Calculations on PbMg2O4 [Pmma] (start: r²SCAN, carriers: holes) with G0W0@r2SCAN yield a hole mass by G0W0, in the lightest direction of 1.78 mₑ, a hole mass by G0W0, in the heaviest direction of 18.44 mₑ, a density-of-states mass of the holes by G0W0 of 6.45 mₑ, an assured density-of-states mass of the holes by G0W0 of 5.24 mₑ, a complexity factor of the holes by G0W0 of 1.8 and an assured complexity factor of the holes by G0W0 of 1.1.